Br substituting for N (Br_N) in cubic BN (F-43m) (each chemical potential set to the energy per atom of the pure element) was studied in r²SCAN with HSE06 band edges (remark: not converged with the cell's size; an unsure finite-size correction; not checked against measurements), where its formation energy with Fermi level in mid gap equals 12.45 eV and its most stable charge with Fermi level in mid gap equals 2 e.
Within rev-vdW-DF2 with HSE06 band edges, an interstitial Cu atom (Cu_i) in cubic Al3InP4 (P-43m) (ordered compound, μ_i set to the pure elements) (remark: a lower state may be missing; not checked against measurements) is found to have a formation energy with Fermi level in mid gap of 1.10 eV and a most stable charge with Fermi level in mid gap of 1 e.
Within HSE06, Y substituting for Ti (Y_Ti) in rhombohedral TiBaO3 (R3m) (each chemical potential set to the energy per atom of the pure element) (remark: a hybrid suits this metal reservoir poorly; not checked against measurements) is found to have a formation energy with Fermi level in mid gap of 0.63 eV, a most stable charge with Fermi level in mid gap of -1 e, a formation energy with Fermi level at valence band top (charge +1) of 1.21 eV and a formation energy with Fermi level at valence band top (charge -1) of 2.71 eV.
Within HSE06, interstitial Fe in rhombohedral LaAlO3 (R-3c) (with the pure elements as reservoirs) (remark: a lower state may be missing; a hybrid suits this metal reservoir poorly; not checked against measurements) is found to have a formation energy with Fermi level in mid gap of 4.74 eV, a most stable charge with Fermi level in mid gap of 2 e, a formation energy with Fermi level at valence band top (charge +3) of -2.39 eV, a formation energy with Fermi level at valence band top (charge +2) of -0.74 eV, a formation energy with Fermi level at valence band top (charge +1) of 2.25 eV and a formation energy with Fermi level at valence band top (charge 0) of 6.10 eV.